DFT results

When YSc2MgZn4 [R-3m] is calculated with r²SCAN, the shear modulus of elasticity is 34.0 GPa, the Young's modulus (Y) is 87.9 GPa, the Poisson's ratio ν is 0.29, the crystal density is 5.01 g/cm^3, the incompressibility K is 70.2 GPa and the universal anisotropy index A^U is 1.1.

When BaP₃ [P2₁/c] is calculated with r2SCAN+rVV10, the shear modulus of elasticity is 26.6 GPa, the Young's modulus (Y) is 66.8 GPa, the Poisson's ratio ν is 0.25, the crystal density is 3.83 g/cm^3, the incompressibility K is 44.6 GPa and the universal anisotropy index A^U is 0.58.

When Sr2AuZn [P21/m] is calculated with r²SCAN, the shear modulus of elasticity is 13.3 GPa, the Young's modulus (Y) is 35.2 GPa, the Poisson's ratio ν is 0.32, the crystal density is 5.99 g/cm^3, the incompressibility K is 32.9 GPa and the universal anisotropy index A^U is 0.32.

When Nb₃V₃B₄ [Amm2] is calculated with r²SCAN, the shear modulus of elasticity is 192 GPa, the Young's modulus (Y) is 460 GPa, the Poisson's ratio ν is 0.20, the crystal density is 6.98 g/cm^3, the incompressibility K is 256 GPa and the universal anisotropy index A^U is 0.05.

When LaMg5Ni2 [Immm] is calculated with r²SCAN, the shear modulus of elasticity is 22.1 GPa, the Young's modulus (Y) is 58.3 GPa, the Poisson's ratio ν is 0.32, the crystal density is 3.79 g/cm^3, the incompressibility K is 53.9 GPa and the universal anisotropy index A^U is 1.2.

When Ir4Zn2InSn [P4/mmm] is calculated with r²SCAN, the shear modulus of elasticity is 83.0 GPa, the Young's modulus (Y) is 221 GPa, the Poisson's ratio ν is 0.33, the crystal density is 15.5 g/cm^3, the incompressibility K is 218 GPa and the universal anisotropy index A^U is 0.28.

When Mn2CoSi [Pmmm] is calculated with r²SCAN, the shear modulus of elasticity is 98.6 GPa, the Young's modulus (Y) is 237 GPa, the Poisson's ratio ν is 0.20, the crystal density is 6.91 g/cm^3, the incompressibility K is 130 GPa and the universal anisotropy index A^U is 1.0.

When Sc2SbSe [Pnma] is calculated with r²SCAN, the shear modulus of elasticity is 47.2 GPa, the Young's modulus (Y) is 117 GPa, the Poisson's ratio ν is 0.24, the crystal density is 5.16 g/cm^3, the incompressibility K is 75.9 GPa and the universal anisotropy index A^U is 0.25.

We ran r²SCAN on SmCoAsO [P4/nmm] and found that its shear modulus of elasticity is 55.7 GPa, its Young's modulus (Y) is 142 GPa, its Poisson's ratio ν is 0.28, its crystal density is 7.78 g/cm^3, its incompressibility K is 104 GPa and its universal anisotropy index A^U is 0.47.

When Sr₂RhRuO₆ [R3̄] is calculated with r²SCAN, the shear modulus of elasticity is 65.8 GPa, the Young's modulus (Y) is 176 GPa, the Poisson's ratio ν is 0.34, the crystal density is 6.50 g/cm^3, the incompressibility K is 179 GPa and the universal anisotropy index A^U is 0.11.

When Mg₂HfZrN₄ [P2/m] is calculated with r²SCAN, the shear modulus of elasticity is 139 GPa, the Young's modulus (Y) is 335 GPa, the Poisson's ratio ν is 0.21, the crystal density is 6.85 g/cm^3, the incompressibility K is 192 GPa and the universal anisotropy index A^U is 0.71.

When FeRuPtGa [F-43m] is calculated with r²SCAN, the shear modulus of elasticity is 69.1 GPa, the Young's modulus (Y) is 188 GPa, the Poisson's ratio ν is 0.36, the crystal density is 12.7 g/cm^3, the incompressibility K is 220 GPa and the universal anisotropy index A^U is 3.1.

Experimentally, ScFeSi2 (Cmce) has a density of 4.52 g/cm³ (X-ray density, X-ray diffraction). When ScFeSi₂ [Pbam] is calculated with r²SCAN, the shear modulus of elasticity is 96.5 GPa, the Young's modulus (Y) is 230 GPa, the Poisson's ratio ν is 0.19, the crystal density is 4.59 g/cm^3, the incompressibility K is 123 GPa and the universal anisotropy index A^U is 0.15.

We ran r²SCAN on Sr₂CaPt₂ [P4/mbm] and found that its shear modulus of elasticity is 26.4 GPa, its Young's modulus (Y) is 67.4 GPa, its Poisson's ratio ν is 0.28, its crystal density is 7.34 g/cm^3, its incompressibility K is 50.7 GPa and its universal anisotropy index A^U is 0.23.

When Y₂ScGaC [P4/mmm] is calculated with r²SCAN, the shear modulus of elasticity is 75.8 GPa, the Young's modulus (Y) is 178 GPa, the Poisson's ratio ν is 0.17, the crystal density is 4.77 g/cm^3, the incompressibility K is 90.7 GPa and the universal anisotropy index A^U is 0.08.

When Ag₂MnSb₂S₆ [C2/m] is calculated with r²SCAN, the shear modulus of elasticity is 23.8 GPa, the Young's modulus (Y) is 62.6 GPa, the Poisson's ratio ν is 0.32, the crystal density is 5.06 g/cm^3, the incompressibility K is 56.4 GPa and the universal anisotropy index A^U is 0.70.

When Sc4InGeN2 [P-6m2] is calculated with r²SCAN, the shear modulus of elasticity is 81.4 GPa, the Young's modulus (Y) is 199 GPa, the Poisson's ratio ν is 0.22, the crystal density is 5.06 g/cm^3, the incompressibility K is 119 GPa and the universal anisotropy index A^U is 0.01.

We ran r²SCAN on Cr₂RhIr [Pmm2] and found that its shear modulus of elasticity is 117 GPa, its Young's modulus (Y) is 294 GPa, its Poisson's ratio ν is 0.26, its crystal density is 12.3 g/cm^3, its incompressibility K is 203 GPa and its universal anisotropy index A^U is 0.31.

We ran r²SCAN on Ca₂Pt₃ [Cmce] and found that its shear modulus of elasticity is 37.6 GPa, its Young's modulus (Y) is 100 GPa, its Poisson's ratio ν is 0.33, its crystal density is 10.5 g/cm^3, its incompressibility K is 99.6 GPa and its universal anisotropy index A^U is 0.91.

When NdTiGe [P4/nmm] is calculated with r²SCAN, the shear modulus of elasticity is 48.6 GPa, the Young's modulus (Y) is 121 GPa, the Poisson's ratio ν is 0.24, the crystal density is 6.46 g/cm^3, the incompressibility K is 78.4 GPa and the universal anisotropy index A^U is 0.45.

We ran r2SCAN+U on Ca₂YMoO₆ [P2₁/c] and found that its shear modulus of elasticity is 73.5 GPa, its Young's modulus (Y) is 189 GPa, its Poisson's ratio ν is 0.29, its crystal density is 4.63 g/cm^3, its incompressibility K is 149 GPa and its universal anisotropy index A^U is 0.17.

We ran r²SCAN on Al₅S₈ [F4̄3m] and found that its shear modulus of elasticity is 28.6 GPa, its Young's modulus (Y) is 75.6 GPa, its Poisson's ratio ν is 0.32, its crystal density is 2.69 g/cm^3, its incompressibility K is 71.6 GPa and its universal anisotropy index A^U is 0.07.

When Nb₂IrAl₃ [P6₃/mmc] is calculated with r²SCAN, the shear modulus of elasticity is 108 GPa, the Young's modulus (Y) is 271 GPa, the Poisson's ratio ν is 0.26, the crystal density is 8.22 g/cm^3, the incompressibility K is 186 GPa and the universal anisotropy index A^U is 0.04.

When CaLa₂PdIn₃Ge₂ [Amm2] is calculated with r²SCAN, the shear modulus of elasticity is 39.2 GPa, the Young's modulus (Y) is 98.4 GPa, the Poisson's ratio ν is 0.26, the crystal density is 6.89 g/cm^3, the incompressibility K is 66.8 GPa and the universal anisotropy index A^U is 0.40.

We ran r²SCAN on Ca5Pd2Ga [I4/mcm] and found that its shear modulus of elasticity is 19.9 GPa, its Young's modulus (Y) is 50.9 GPa, its Poisson's ratio ν is 0.28, its crystal density is 3.70 g/cm^3, its incompressibility K is 38.7 GPa and its universal anisotropy index A^U is 0.51.

When Sc₂PdAg [Fm3̄m] is calculated with r²SCAN, the shear modulus of elasticity is 32.8 GPa, the Young's modulus (Y) is 89.2 GPa, the Poisson's ratio ν is 0.36, the crystal density is 6.70 g/cm^3, the incompressibility K is 105 GPa and the universal anisotropy index A^U is 0.14.

We ran r²SCAN on Ni₃FeS₄ [P4̄3m] and found that its shear modulus of elasticity is 26.0 GPa, its Young's modulus (Y) is 67.3 GPa, its Poisson's ratio ν is 0.29, its crystal density is 4.39 g/cm^3, its incompressibility K is 54.1 GPa and its universal anisotropy index A^U is 0.66.

We ran r²SCAN on CaAg₄Bi [F4̄3m] and found that its shear modulus of elasticity is 24.0 GPa, its Young's modulus (Y) is 64.8 GPa, its Poisson's ratio ν is 0.35, its crystal density is 8.76 g/cm^3, its incompressibility K is 71.6 GPa and its universal anisotropy index A^U is 0.18.

We ran r2SCAN+rVV10 on HgZnSeS [R3m] and found that its shear modulus of elasticity is 19.7 GPa, its Young's modulus (Y) is 53.6 GPa, its Poisson's ratio ν is 0.36, its crystal density is 6.55 g/cm^3, its incompressibility K is 64.4 GPa and its universal anisotropy index A^U is 1.1.

When C₁₁H₁₃CuNO₆ [P2₁] is calculated with r2SCAN+rVV10, the shear modulus of elasticity is 8.8 GPa, the Young's modulus (Y) is 23.0 GPa, the Poisson's ratio ν is 0.30, the crystal density is 1.79 g/cm^3, the incompressibility K is 19.1 GPa and the universal anisotropy index A^U is 0.28.

We ran r²SCAN on BaCa₂LaNi [P4/mmm] and found that its shear modulus of elasticity is 14.9 GPa, its Young's modulus (Y) is 37.4 GPa, its Poisson's ratio ν is 0.25, its crystal density is 3.70 g/cm^3, its incompressibility K is 24.9 GPa and its universal anisotropy index A^U is 0.66.

We ran r²SCAN on Sr₂PtCuGa₄ [Amm2] and found that its shear modulus of elasticity is 30.1 GPa, its Young's modulus (Y) is 77.4 GPa, its Poisson's ratio ν is 0.29, its crystal density is 6.96 g/cm^3, its incompressibility K is 58.2 GPa and its universal anisotropy index A^U is 0.81.